Computed values

Within rSCAN, Ga3Sb2As (I-4m2) is found to have a theoretical smallest direct gap of 0.334 eV.

Within WC, β-PdCu (remark: doubtful) is found to have a density of states within about 0.2 eV of the Fermi level of 0.679 states/eV per atom.

HgAgNaO2 (I4mm) (external pressure of 7.5 GPa) was studied in PBEsol, where its density of states within about 0.2 eV of the Fermi level equals 0.128 states/eV per atom.

Within r2SCAN, 4H-ZnS is found to have a hole mass (harmonic mean over directions) of 0.443 m_e. In experiments on ZnS (phase not stated), the hole mass is 0.59 m_e.

NbTa3O10 (Amm2) (-3.6% biaxial (001) strain at constant perpendicular cell length) was studied in PBEsol (remark: doubtful), where its hole mass (harmonic mean over directions) equals 1.698 m_e.

Within PET-OMat-S (machine-learned potential), Ni6NbTa (P4/mmm) is found to have a volume of 12.5 Å³/atom.

In4AsSb2P (Pm) was studied in PET-OMat-S (machine-learned potential), where its volume equals 32.3 Å³/atom.

ZnSiSe3 (R3c) was studied in PBE, where its lowest optical phonon at the zone centre (negative if imaginary) equals 59.88 cm⁻¹.